According to r²SCAN with HSE06 band edges, a Sc_Mg center in cubic Mg2Sn (in the growth that favours it most) has a formation energy with Fermi level in mid gap of 0.45 eV.